1. wurtzite aluminium nitride [No. 186], P incorporated on the Al sublattice, defect charge -2, P relaxes away from the ideal site: GGA-PBEsol P–N distance for the 2 nearest N atoms among the neighbors of P and of its initial site 1.84 Å, spring constant for stretching between phosphorus and each of the 2 closest nitrogen atoms adjacent to it or to its initial position 9.0 eV/Å², distance r(P–N) to the 3rd nearest of the N atoms adjacent to P or to its site before relaxation 2.62 Å, P–N stretching force constant for the 3rd nearest N among the neighbors of P and of its initial site 1.3 eV/Å², distance r(P–N) to the 4th nearest N (counting atoms neighbouring P or its site before relaxation) 2.84 Å, longitudinal spring constant between phosphorus and its 4th nearest nitrogen atom among the neighbors of its relaxed and initial positions 2.0 eV/Å²